When Fe2Si (space group #164) is calculated with r2SCAN meta-GGA, the states at the Fermi level per eV per atom of its element (Fe 3d) is 0.35 and the states at the Fermi level per eV per atom of its element (Si 3p) is 0.053.

We ran r2SCAN meta-GGA on ZrRhPd (space group Cmmm) and found that its volume is 16.3 Å³/atom.